Computed values

[r²SCAN with HSE06 band edges] YAG (Y3Al5O12) (Ia-3d), Ge on Al's site, on the 24d site with 4 O neighbours at a mean 1.77 Å, with the pure elements as reservoirs (remark: not checked against measurements): formation energy for EF in the middle of the band gap = 3.65 eV, defect charge state q (EF at midgap) = 1 e
[rev-vdW-DF2 with HSE06 band edges] zincblende boron nitride, B-site Be (Be_B), each chemical potential set to the energy per atom of the pure element (remark: not checked against measurements): formation energy for EF in the middle of the band gap = 0.49 eV, defect charge state q (EF at midgap) = -1 e
[HSE06] zincblende Ge0.5Si0.5, Si-site Sb (Sb_Si), each chemical potential set to the energy per atom of the pure element (remark: not checked against measurements): formation energy for EF in the middle of the band gap = 0.68 eV, defect charge state q (EF at midgap) = 1 e, defect formation energy of the +1 charge state for EF at the valence band edge = 0.13 eV
[rev-vdW-DF2 with HSE06 band edges] 4H-silicon carbide (P63mc, No. 186), C-site B (B_C), site 2a, first shell 4 × Si at 1.89 Å on average, μi = μi(elemental) (remark: not checked against measurements): formation energy for EF in the middle of the band gap = 1.66 eV, defect charge state q (EF at midgap) = -1 e
[HSE06] α-silicon nitride, N-site O (O_N), Wyckoff 6c, CN = 3 (Si), d_avg = 1.73 Å, μi = μi(elemental phase) (remark: not checked against measurements): formation energy for EF in the middle of the band gap = -0.62 eV, defect charge state q (EF at midgap) = 1 e, defect formation energy of the +1 charge state for EF at the valence band edge = -3.69 eV, defect formation energy of the -1 charge state for EF at the valence band edge = 4.53 eV
[rev-vdW-DF2 with HSE06 band edges] orthorhombic strontium bismuth tantalate (Cmc21, No. 36), Sr-site Ca (Ca_Sr), each chemical potential set to the energy per atom of the pure element (remark: not checked against measurements): formation energy for EF in the middle of the band gap = 0.10 eV, defect charge state q (EF at midgap) = 0.00 e
[rev-vdW-DF2 with HSE06 band edges] ordered Ge0.25Si0.75 (P-4m2, No. 115), Si-site Na (Na_Si), ordered alloy, 2g site coordinated by 2 Si and 2 Ge (mean distance 2.38 Å), elemental reservoirs (remark: not converged with the cell's size; not checked against measurements): formation energy for EF in the middle of the band gap = 3.19 eV, defect charge state q (EF at midgap) = 0.00 e
[r²SCAN with HSE06 band edges] InAl7N8 (Cm), interstitial O, an ordered alloy, with the pure elements as reservoirs (remark: a lower state may be missing; not checked against measurements): formation energy for EF in the middle of the band gap = 0.75 eV, defect charge state q (EF at midgap) = 0.00 e
[HSE06] CuAu-ordered Ga0.5Al0.5As (P-4m2, No. 115), Ga-site Hf (Hf_Ga), ordered structure, atoms exchanged with the bulk elements (remark: a hybrid suits this metal reservoir poorly; not checked against measurements): formation energy for EF in the middle of the band gap = 0.67 eV, defect charge state q (EF at midgap) = 1 e, defect formation energy of the +1 charge state for EF at the valence band edge = -0.25 eV, defect formation energy of the 0 charge state for EF at the valence band edge = 1.21 eV
[rev-vdW-DF2 with HSE06 band edges] low quartz (silica), O-site As (As_O), each chemical potential set to the energy per atom of the pure element (remark: not converged with the cell's size; not checked against measurements): formation energy for EF in the middle of the band gap = 6.87 eV, defect charge state q (EF at midgap) = 0.00 e
[r²SCAN with HSE06 band edges] zinc-blende CdS (F-43m), Mg on Cd's site, with the pure elements as reservoirs (remark: not checked against measurements): formation energy for EF in the middle of the band gap = -1.66 eV, defect charge state q (EF at midgap) = 0.00 e
[HSE06] diamond-cubic germanium, substitutional Nb (Nb_Ge), each chemical potential set to the energy per atom of the pure element (remark: an unsure finite-size correction; a hybrid suits this metal reservoir poorly; not checked against measurements): formation energy for EF in the middle of the band gap = 3.14 eV, defect charge state q (EF at midgap) = 0.00 e, defect formation energy of the +1 charge state for EF at the valence band edge = 2.99 eV, defect formation energy of the 0 charge state for EF at the valence band edge = 3.14 eV, defect formation energy of the -1 charge state for EF at the valence band edge = 3.59 eV, defect formation energy of the -2 charge state for EF at the valence band edge = 4.17 eV
[rev-vdW-DF2 with HSE06 band edges] m-zirconia, Zr-site K (K_Zr), each chemical potential set to the energy per atom of the pure element (remark: not checked against measurements): formation energy for EF in the middle of the band gap = 8.50 eV, defect charge state q (EF at midgap) = -3 e
[rev-vdW-DF2 with HSE06 band edges] carbon (C) (Fd-3m, No. 227), H interstitial (H_i), each chemical potential set to the energy per atom of the pure element (remark: not checked against measurements): formation energy for EF in the middle of the band gap = 5.05 eV, defect charge state q (EF at midgap) = 0.00 e
[rev-vdW-DF2 with HSE06 band edges] monoclinic arsenic triselenide (P21/c, No. 14), Se-site Sn (Sn_Se), 4e site, 2 × As at avg. 2.41 Å, all Δμ = 0 vs. the pure elements (remark: not checked against measurements): formation energy for EF in the middle of the band gap = 0.95 eV, defect charge state q (EF at midgap) = 0.00 e
[rev-vdW-DF2 with HSE06 band edges] anatase TiO2 (I41/amd), Re on Ti's site, with the pure elements as reservoirs (remark: not checked against measurements): formation energy for EF in the middle of the band gap = 3.08 eV, defect charge state q (EF at midgap) = 3 e
[rev-vdW-DF2 with HSE06 band edges] zinc-blende AlAs (F-43m), interstitial Cr, with the pure elements as reservoirs (remark: a lower state may be missing; not checked against measurements): formation energy for EF in the middle of the band gap = 2.10 eV, defect charge state q (EF at midgap) = 1 e
[HSE06] ZB gallium arsenide, Au interstitial (Au_i), each chemical potential set to the energy per atom of the pure element (remark: a lower state may be missing; not checked against measurements): formation energy for EF in the middle of the band gap = 2.53 eV, defect charge state q (EF at midgap) = 1 e, defect formation energy of the +1 charge state for EF at the valence band edge = 1.85 eV, defect formation energy of the -1 charge state for EF at the valence band edge = 4.31 eV
[HSE06] ordered Hf0.5Zr0.5O2 (P-1, No. 2), Zr-site Ti (Ti_Zr), ordered structure, atoms exchanged with the bulk elements (remark: a hybrid suits this metal reservoir poorly; not checked against measurements): formation energy for EF in the middle of the band gap = 1.72 eV, defect charge state q (EF at midgap) = 0.00 e, defect formation energy of the 0 charge state for EF at the valence band edge = 1.72 eV, defect formation energy of the -1 charge state for EF at the valence band edge = 5.47 eV, defect formation energy of the -2 charge state for EF at the valence band edge = 10.73 eV
[r²SCAN with HSE06 band edges] bixbyite In2O3 (Ia-3), Si on O's site, with the pure elements as reservoirs (remark: an unsure finite-size correction; not checked against measurements): formation energy for EF in the middle of the band gap = -1.36 eV, defect charge state q (EF at midgap) = 6 e
[rev-vdW-DF2 with HSE06 band edges] ZnTe (F-43m), O on Te's site, with the pure elements as reservoirs (remark: not checked against measurements): formation energy for EF in the middle of the band gap = -0.82 eV, defect charge state q (EF at midgap) = 0.00 e
[r²SCAN+rVV10 with HSE06 band edges] 2H-molybdenum diselenide, Mo-site P (P_Mo), each chemical potential set to the energy per atom of the pure element (remark: not checked against measurements): formation energy for EF in the middle of the band gap = 4.40 eV, defect charge state q (EF at midgap) = -1 e
[HSE06] tetragonal BaTiO3 (P4mm), Y on Ba's site, with the pure elements as reservoirs (remark: the perfect host is probably unstable at 0 K; a hybrid suits this metal reservoir poorly; not checked against measurements): formation energy for EF in the middle of the band gap = -2.13 eV, defect charge state q (EF at midgap) = 1 e, defect formation energy of the +1 charge state for EF at the valence band edge = -3.81 eV, defect formation energy of the 0 charge state for EF at the valence band edge = -0.49 eV
[r²SCAN with HSE06 band edges] rocksalt magnesium oxide, Ni interstitial (Ni_i), each chemical potential set to the energy per atom of the pure element (remark: a lower state may be missing; not checked against measurements): formation energy for EF in the middle of the band gap = 7.31 eV, defect charge state q (EF at midgap) = 1 e